Q: What does RPBE at r2SCAN's lattice give for S_O-P_Si in α-quartz SiO2 (space group #154) (charge -1, C1 symmetry, local vibrational mode: the 2nd highest of 2 found about its light atoms, mostly of atoms other than the defect's P, in a phonon gap) (remark: its lab check passed, but had no case like this; further local modes may be missing)?
A: The ν_harm is 892 cm⁻¹.